r2SCAN+rVV10 run on α-cristobalite SiO2(101) with 4.9 NH2 per nm², reaction NH2* + BuSH → SBu* + NH3 (BuSH = butanethiol), 1.63 nm² cell (remark: this method missed its lab check on barriers; a higher saddle may lie on the way; the slab has a lower form; the surface is metastable, as it has a lower form) finished: activation energy Ea referenced to the adsorbed state = 1.01 eV, ETS relative to the separated reactants = 0.35 eV
rev-vdW-DF2//r2SCAN+rVV10 run on Si(100)-2×1 saturated with coadsorbed OH and H (one pair per dimer, all OH on one side of the row), reaction O-H* + BCl3 → O-BCl2* + HCl (first ligand exchange), 1.18 nm² surface cell (remark: r2SCAN+rVV10 missed its lab check on barriers) finished: forward barrier from the adsorbed state = 0.96 eV, TS energy relative to isolated reactants = -0.09 eV, reverse activation energy relative to the adsorbed products = 0.79 eV, overall barrier Eb (biggest climb from any state to a downstream state, up to and including desorption) = 0.96 eV